First-principles data

Formula, Case, Functional, Remark, "Adsorption energy for molecular (undissociated) adsorption, negative if favourable [eV]"
amorphous HfO2 with 6.7 OH per nm², "tetrakis(dimethylamido)hafnium adsorbed on a full inhibitor layer of benzoic acid (bound by PhCOOH + OH* → C7H5O2* + H2O; 5.0 per nm²), 1.19 nm² cell", HSE06-D3(BJ)//r2SCAN+rVV10, not checked against measurements; one patch of a glass that a learned potential made, -0.79
a-SiO2 with an OH site density of 4.1 sites/nm², "bis(ethylcyclopentadienyl)ruthenium adsorbed on a full inhibitor layer of phenol (bound by phenol + OH* → C6H5O* + H2O; 4.1 per nm²), less one molecule per cell,, 1.45 nm² surface unit cell", r2SCAN+rVV10, not checked against measurements; one patch of a glass that a learned potential made; the slab has a lower form, -0.91
pristine Ru(0001), "HfCl4 adsorbed on a full inhibitor layer of (dimethylamino)dimethyl(octyl)silane (bound by SiMe2(nOct)(NMe2) → SiC12H28N* + ½ H2; 1.9 per nm²), 1.57 nm² surface unit cell", rev-vdW-DF2//r2SCAN+rVV10, "not checked against measurements; it binds more strongly between the inhibitors; the inhibitors move aside, over an unknown barrier", -0.50
clean TiN(100), "Mo(CO)6 adsorbed on a full inhibitor layer of butanethiol (bound by BuSH → C4H9S* + ½ H2; 5.6 per nm²), less one molecule per cell,, 1.78 nm² surface unit cell", optB88-vdW//r2SCAN+rVV10, not checked against measurements; the reference layer relaxed to a lower form, -0.56
pristine Cu(111), "H2 adsorbed on a full inhibitor layer of 1,3-dimethylimidazol-2-ylidene (bound by IMe → C5H7N2* + ½ H2; 3.4 per nm²), 1.48 nm² surface unit cell", optB88-vdW//r2SCAN+rVV10, r2SCAN+rVV10 missed its lab check on layers' densities and losses, -0.09
"amorphous Si3N4 with F and NH surface densities of 4.3 and 4.3 nm⁻², respectively", "methoxo(methyl)bis(methylcyclopentadienyl)hafnium adsorbed, 1.16 nm² surface unit cell", ωB97M-V//r2SCAN+rVV10, not checked against measurements; one patch of a glass that a learned potential made; the slab has a lower form, -1.15
pristine W(110), "H2O adsorbed on a full inhibitor layer of butanethiol (bound by BuSH → C4H9S* + ½ H2; 6.1 per nm²), 1.48 nm² surface unit cell", rev-vdW-DF2//r2SCAN+rVV10, r2SCAN+rVV10 missed its lab check on layers' densities and losses; includes a rearrangement of the surface, 0.04